DFT results

Task: estimate the transition-state theory on ωB97M-V//r2SCAN+rVV10 result for the reaction H2(g) + Cl* → H* + HCl(g) (exchange with a surface group; the two bonds swap partners) at a surface Si atom on otherwise H-covered (0001) surface of 4H-SiC (Si-H at a neighbouring site, 0.98 nm² periodic surface cell) (remark: not checked against measurements).
Answer: log10 of the reaction rate per free site in s⁻¹ from the gas at 1 Torr and 1100 °C -6.1, log10 of the reaction rate per free site in s⁻¹ from the gas at 1 Torr and 1350 °C -4.5 and log10 of the reaction rate per free site in s⁻¹ from the gas at 1 Torr and 1600 °C -3.3

Q: What does ωB97M-V/C-PCM//B3LYP-D4 give for F⁻ attack on SiH(OSiH₃)₂–OSiH₃ (molecular model of hydrogen silsesquioxane) in water with cleavage of the Si–O bond (associative pathway, 3 additional explicit waters, etchant concentration 1 mol/L) (remark: this method missed its lab check; the change with temperature is unreliable)?
A: The log10 k (Eyring, per bond, k in s⁻¹, 80 °C, 1 M etchant) is 1.2.